Computed values

formula; case; method; average N-W bond length to the surface before the kick [Å]; Bader charge on the kicked N atom before the kick [e]; mean Bader charge on the bonded W neighbors before the kick [e]
bare tetragonal W2N(001), of the β-Mo2N type; recoil ejection of N from the surface, outward normal impulse on an outermost nitrogen atom bound to the surface via 5 tungsten neighbors, 1.46 nm² simulation cell at 0 K; r²SCAN; 2.18; -1.45; 0.73